* a-In-Ga-O (cation ratio In:Ga = 2:1), O atom (of a hydroxyl; neighbours Ga at 1.87 Å (which has 5 O), In at 2.16 Å (6 O); H at 0.994 Å; 0.99 Å from the defect) at interstitial H (charge -1; as a hydroxyl; nearest metals Ga at 2.4 Å, In at 2.6 Å, Ga at 2.8 Å, In at 3.0 Å and In at 3.1 Å): LAK ΔSCF on r2SCAN geometries (remark: a learned potential made the glass; metals trap two of the electrons, and in HSE06 such forms are almost never as stable as charge +1; without the cell's charged background, about 0.2 eV higher per unit of positive charge) O 1s core-level binding energy shift relative to the O average in the defect-free film 1.26 eV
* amorphous phase of In-Ga-Zn-O with 2:3:1 cation stoichiometry, Ga atom (bonded to 4 O; 3.49 Å from the defect) at an O vacancy holding one H (charge -1; as H on metal; the missing O was bonded to 2 In and 2 Ga; nearest metals Ga at 1.8 Å, In at 2.4 Å, Ga at 2.5 Å, In at 3.1 Å and In at 3.3 Å): r²SCAN (remark: not checked against measurements; a learned potential made the glass; it may ionize in a larger cell; metals trap two of the electrons, and in HSE06 such forms are almost never as stable as charge +1; without the cell's charged background, about 0.2 eV higher per unit of positive charge; with the core hole its sign may differ) initial-state contribution to the Ga 1s binding energy shift from the average over Ga atoms in the defect-free film 0.17 eV, initial-state Ga 1s core-level binding energy shift relative to the same atom in the defect-free structure -0.08 eV
* wurtzite aluminum nitride, S–vacancy complex (SN–VN), lowest-energy structure taken separately for each charge: r²SCAN (remark: not checked against measurements) relaxation volume of the defect with charge +1, electron chemical potential at the VBM 12.2 Å³, ΔV$_{rel}$ (q = +1, E$_{F}$ = E$_{C}$) 18.9 Å³, formation energy shift per percent of tensile biaxial (001) strain, q = +1, at E$_{F}$ = E$_{V}$ -123 meV/%, rate of change of the formation energy with uniaxial-stress tensile strain along [100], q = +1, Fermi energy at the valence band edge, lowest value over orientations -82 meV/%, formation energy change per unit tensile strain under [100] uniaxial stress, highest value over orientations, q = +1, E$_{F}$ at the valence band maximum -8 meV/%
* a-In-Zn-O (cation ratio In:Zn = 1:3), O atom (neighbours Zn at 1.97 Å (which has 4 O), Zn at 2.00 Å (4 O), Zn at 2.03 Å (4 O), Zn at 2.15 Å (4 O); 2.53 Å from the defect) at an O vacancy (charge +2; the missing O was bonded to 4 Zn; nearest metals Zn at 2.2 Å, Zn at 2.4 Å, Zn at 2.5 Å, Zn at 2.8 Å and Zn at 3.5 Å), broadened by 1 eV, energy scale aligned to the experimental peak of ZnO: LAK with a full core hole on r2SCAN geometries (remark: such values missed their lab check; a learned potential made the glass) O K-edge absorption onset at a cross section of 0.25 Mb 531.39 eV, centroid energy of the O K-edge absorption spectrum between 528 and 548 eV 538.29 eV, O K-edge XAS peak position (1st of 4 peaks) 532.4 eV, hν at the 2nd of 4 O K-edge absorption maxima 534.8 eV, O K-edge XANES peak position (peak 3 of 4) 538.5 eV, O K-edge NEXAFS peak position (4th of 4) 543.2 eV
* c-silicon, Pt–Sn complex (PtSi–SnSi), charge +1, spin 1/2, about Cs symmetry, nucleus: Si with 3 Si at 2.34 to 2.36 Å and 1 Pt at 2.35 Å, with the most spin: PBEsol on HSE06 geometries net spin within the atom's Voronoi cell 0.161 electrons
* a-In-Ga-O (cation ratio In:Ga = 1:5), O atom (bonded to 1 In and 2 Ga; 3.77 Å from the defect) at interstitial H (charge -1; as a hydroxyl; nearest metals Ga at 2.2 Å, Ga at 2.4 Å, In at 2.7 Å, In at 3.0 Å and Ga at 3.2 Å): HSE06 on r2SCAN geometries (remark: such values missed their lab check; a learned potential made the glass; metals trap two of the electrons, and in HSE06 such forms are almost never as stable as charge +1; includes a lasting rearrangement of the glass; the sign means little, as η is near 1) ¹⁷O quadrupole coupling constant (C_Q) 4.61 MHz
* bare Cu(111) slab, C atom (bonded to 3 H and Al) of intact adsorbed AlMeCl2, 1.14 nm⁻² coverage: RPBE ΔSCF on r2SCAN+rVV10 geometries (remark: its lab check passed, but had no case like this) C 1s core-level binding energy (CLBE, Fermi-level reference, aligned to one measured peak) 283.12 eV
* IrCp(CO)2 adsorbed on Ir(211) precovered with 1.6 (Cp) per nm², supercell area of 1.82 nm²: rev-vdW-DF2 shortest Ir(adsorbate)–Ir(surface) bond length 2.73 angstrom, d$_{min}$(C–Ir), adsorbate C to surface Ir 1.99 angstrom, longest C–C bond in the adsorbed species 1.50 angstrom, maximum Ir-C bond length within the adsorbate 2.19 angstrom, maximum C-O bond length within the adsorbate 1.19 angstrom
* amorphous HfO$_{2}$ (6.7 OH/nm²), etch step *Hf + *OH + HF(g) + NH3(g) → *Hf-F + H2O(g) + NH3(g) (HF turning OH into H2O, with NH3 as the proton's relay), 1.19 nm² supercell: rev-vdW-DF2//r2SCAN+rVV10 (remark: not checked against measurements; a higher saddle may lie on the way; one patch of a glass that a learned potential made; the saddle covers only a later part of the step) activation energy from the initial state 0.05 eV, TS energy relative to separated reactants -1.51 eV
* unfunctionalized TiN(100), ordered monolayer of the amine C4H11N (R-NH2 → RNH2*, R = butyl), grafting density 3.2 molecules/nm², 2 per simulation cell: rev-vdW-DF2 (remark: not checked against measurements) energy of reaction per attached molecule starting from the unfunctionalised substrate and the gas (negative if downhill) -1.20 eV, area-normalized reaction energy with respect to the uncoated substrate and the vapor (negative values favorable) -3.8 eV/nm², substrate work function before coating 3.19 eV
* monoclinic ZrO2 (space group P21/c), Fe on Zr's site, net spin 5 μB at charge -1 and 4 μB at charge -2: DD-r2SCAN (remark: such barriers missed their lab check, and real ones can be far lower) nonradiative electron capture barrier in the Marcus approximation, charge state -1 before capture 0.30 eV
* amorphous phase of In-Ga-Zn-O with 4:1:1 cation stoichiometry, In atom (with a share of the trapped electrons; neighbours O at 2.07, 2.21, 2.21, 2.38 and 2.42 Å; nearest metal Ga at 2.86 Å; 1.81 Å from the defect) at an O vacancy with one H 3.7 Å away (charge -1; as H on metal; the missing O was bonded to 4 In; the metals nearest to the vacant site are Ga at 1.7 Å, In at 1.7 Å, In at 1.8 Å, In at 3.2 Å and Zn at 3.6 Å): r2SCAN ΔSCF (remark: not checked against measurements; a learned potential made the glass; it may ionize in a larger cell; metals trap two of the electrons, and in HSE06 such forms are almost never as stable as charge +1; without the cell's charged background, about 0.2 eV higher per unit of positive charge) In 3d core-level binding energy shift relative to the In average in the defect-free film -0.12 eV
* TiSi (titanium monosilicide) (space group Pnma), vacancy-mediated Ag diffusion, substituting for Ti, with an Ti vacancy partner, cell setting b < c < a: PBEsol on r2SCAN geometries (remark: not checked against measurements; activation energies built on it missed their lab check) migration energy along [010] 3.23 eV, upper-bound activation energy for migration in three dimensions 3.73 eV, highest saddle-point energy for solute jumps, relative to the most stable solute–vacancy pair 2.02 eV
* a-Ga-Zn-O (cation ratio Ga:Zn = 1:1), O atom (bonded to 3 Ga at 1.89 Å), no defects, quench #5: r2SCAN with semicore states (remark: such values missed their lab check; a learned potential made the glass) ¹⁷O quadrupole coupling constant (C_Q) 4.74 MHz
* α-cristobalite SiO$_{2}$(101) with a single-silanol density of 4.9 nm⁻², band of the rock of CH3 bonded to C (mixed with the skeletal bend at CH bonded to two C and O; the 5th highest in wavenumber of 5 such; 2 modes per cell) at the reacting site after the step O-H* + Hf(OiPr)4 → O-Hf(OiPr)3* + iPrOH, 1.6 nm² surface cell: r2SCAN+rVV10 (remark: such values missed their lab check in r2SCAN+rVV10; the product may have lower forms; less sure, as it couples to atoms that were held) intensity-weighted average harmonic wavenumber 415 cm^-1, harmonic vibrational frequency upon H-to-D isotopic substitution 352 cm^-1
* 4H-silicon carbide (space group P6$_{3}$mc), C–vacancy complex (CSi–VSi), one Si(h) and one Si(k) site, total magnetic moment 2 μB in charge state 0 and 3 μB in charge state -1, metastable configuration for charge 0: HISS (remark: may be a broken-symmetry spin state; the spin is unsure; such values missed their lab check) lattice relaxation energy in charge state 0, starting from the relaxed structure of charge state -1 0.27 eV, dimensionless Huang–Rhys coupling constant S for the defect relaxing in charge state 0 from its charge -1 geometry 3.9, accepting-mode phonon energy ħΩ for charge state 0, along the 0/-1 configuration coordinate 57 meV, lattice relaxation energy in charge state -1, starting from the relaxed structure of charge state 0 0.26 eV, dimensionless Huang–Rhys coupling constant S for the defect relaxing in charge state -1 from its charge 0 geometry 3.8, accepting-mode phonon energy ħΩ for charge state -1, along the 0/-1 configuration coordinate 55 meV
* MeOH adsorbed on bare α-Al2O3(1-102), adsorbed as the whole molecule, 0.82 per square nanometre: r2SCAN+rVV10 Bader net charge on the adsorbed molecule or its fragments -0.06 e, adsorbate-induced shift of the vacuum level -0.38 eV
* product complex of the gas-phase protolysis Ti(N(CH3)2)2Cl2 + CH3OH → Ti(N(CH3)2)(CH3O)Cl2 + HN(CH3)2, singlet spin state: PBE0-D3(BJ)//ωB97X-D3(BJ) (remark: not checked against measurements) enthalpy at 298 K with respect to the infinitely separated reactants -108.2 kJ mol⁻¹
* β-gallium(III) oxide, Li–H complex (Li$_\text{Ga}$–H$_\text{i}$), charge +1, spin 1, on the Ga site with 4 O at a mean 1.84 Å, about Cs symmetry, nucleus: Ga with 4 O at 1.82 to 1.85 Å, 3.25 Å from the atom with the most spin: DD-PBE0 on HSE06 geometries (remark: the isotropic part lacks core polarization) isotropic hf interaction constant a of ⁶⁹Ga -20.1 MHz, dipolar hyperfine coupling T(⁶⁹Ga) (A∥ = A$_{iso}$ + 2T) 0.42 MHz
* double-layer WSSe with AbA BcB stacking order and S-terminated outer surfaces (planes S, W, Se, Se, W, S), biaxial strain of +2%, stacking sequence read from the bottom up, capital letters denote anions: HSE06-D3(BJ) on r2SCAN+rVV10 geometries (remark: not checked against measurements) change in electrostatic potential from the bottom vacuum to the top vacuum -40.0 mV
* atomic H coadsorbed with acetylacetonate on Rh(211) (acac preadsorbed at 2.2 per nm²), 1.78 nm² cell, acac: acetylacetonate: r2SCAN+rVV10//rev-vdW-DF2 (remark: the same calculation in rev-vdW-DF2 missed its lab check on clean surfaces; the slab's lower magnetic state isn't used; the clean surface's cell may differ in width) change in adsorption energy relative to the clean surface (positive = weaker binding) 0.16 eV
* Ti$_{2}$AlC (space group P6$_{3}$/mmc), vacancy-mediated Zn diffusion, on the Al sublattice, in a pair with one Al vacancy: optB86b-vdW on r2SCAN geometries (remark: not checked against measurements; activation energies built on it missed their lab check) E$_{m}$ in the (001) plane 0.82 eV, highest saddle-point energy for solute jumps, relative to the most stable solute–vacancy pair 0.55 eV
* gaseous Mo(NtBu)2(NH2), name: amidobis(tert-butylimido)molybdenum: binary-encounter-Bethe (BEB) theory on G0W0 levels//ωB97X-D3(BJ) (remark: not checked against measurements) peak total electron-impact ionisation cross-section 37.2 Å², electron energy E$_{max}$ at peak ionization cross section 72 eV
* a-Ga-Zn-O (cation ratio Ga:Zn = 5:1), O atom (bonded to 3 Ga at 1.89 to 1.94 Å) (the higher in coupling of 2 such), no defects, quench #6: LAK on r2SCAN geometries (remark: such values missed their lab check; a learned potential made the glass) ¹⁷O quadrupole coupling constant (C_Q) 6.39 MHz
* *SiH(CH$_{3}$)$_{3}$ → *Si(CH$_{3}$)$_{3}$ + *H on Mo(110) predosed with oxygen to 10.7 atoms nm⁻², supercell area of 1.12 nm²: harmonic transition-state theory on r2SCAN+rVV10//rev-vdW-DF2 (remark: the same calculation in rev-vdW-DF2 missed its lab check on clean surfaces' barriers; the layer has a lower arrangement that the search missed; the barrier may be too high, as the path starts above the reactants' lowest state; the saddle has no imaginary mode on a rigid slab; may be too fast, as any rise to the separated fragments isn't counted) log10 k$_{f}$(200 °C) in s⁻¹ 2.3, log10 k$_{f}$(300 °C) in s⁻¹ 4.0, log10 k$_{f}$(400 °C) in s⁻¹ 5.2
* additional O atom in a-Ni$_{55}$W$_{45}$, average over structural models, each at its lowest-energy site: r²SCAN (remark: a most stable site has a host atom moved to another place, and a lower one may have been missed; a learned potential made the glass) d$_{min}$(O–host) 2.05 angstrom, CN(O) 5
* Cd(C$_{2}$H$_{7}$O$_{7}$P$_{2}$)(H$_{2}$O)$_{4}$⁺ (aq), octahedral, singlet, ligand bound by 1 alcohol OH and 1 phosphoryl O, protonated at coordinated alcohol O and phosphoryl O ×3; ligand, in any protonation state: 1-hydroxyethane-1,1-diphosphonate: B3LYP-D4/C-PCM with no outer waters distance from the most positive H to its bonded O atom 0.974 angstrom, zero-point vibrational energy 567.6 kJ mol⁻¹, CN of Cd 6
* amorphous TiSi2O6, reaction Ti-O + NH3 → Ti-NH2 + H-O of one molecule with one Ti-O bond, at one 1.93 Å bond picked as typical, with the attacked Ti bonded to 5 O, and the leaving O to 3 Ti at angles of 92° and 128° to the bond: rev-vdW-DF2 on r2SCAN+rVV10 geometries (remark: barely checked against measurements; a learned potential made the glass; other bonds change too; probably about 0.2 eV too low, to judge by coupled cluster on molecules; the search is unsure in glasses with a metal; includes the molecule's move from another atom, where it may react more easily) barrier height from the molecule's lowest-energy configuration adjacent to the bond 2.14 eV
* C on O's site near the interface of amorphous Al2O3 on β-Ga2O3(-201), 3.4 Å into β-Ga$_{2}$O$_{3}$ from interface 1: HSE06 (remark: one site in one model; shallow levels aren't counted; includes a wider rearrangement of the stack; a more oxidized form may be more stable; its depth differs with its charge) thermodynamically stable charge state with Fermi level at the valence band edge of β-Ga$_{2}$O$_{3}$ 4 e, most stable charge state q with Fermi level at the conduction-band minimum of β-Ga$_{2}$O$_{3}$ -2 e
* Pt(111)/a-HfO$_{2}$/Pt(111), O atom (bonded to 1 H at 0.99 Å and 3 Hf at 2.23 to 2.66 Å; bonded to the added H; 2.8 Å into the amorphous HfO2 from the electrode's outer plane) at H on O's site (1.9 Å into the amorphous HfO2 from the electrode's outer plane) in a stack: r²SCAN (remark: one small model of the interface; the stack has a lower, rebuilt form; includes a wider rearrangement of the stack; atoms move off their sites) Bader atomic charge Q$_{B}$(O) in the electronic ground state -1.31 e, electron gain Δn at the core-hole site (bands within ~1 eV of E$_{F}$) -0.01
* the reaction HCOOH* → HCOO* + H* on Ru(0001) precovered with 9.8 O per nm², 1.02 nm² cell: RPBE//rev-vdW-DF2 (remark: not checked against measurements) energy of reaction with all species adsorbed separately -0.13 eV
* zircon-type ZrSiO$_{4}$, Zr-site Y (YZr), charge +1, spin 1, about C1 symmetry, nucleus: O with 1 Si at 1.66 Å and 2 Zr at 2.22 to 2.28 Å, 2.45 Å from the atom with the most spin: r2SCAN on HSE06 geometries ¹⁷O quadrupole coupling constant 3.23 MHz, net spin within the atom's Voronoi cell 0.259 electrons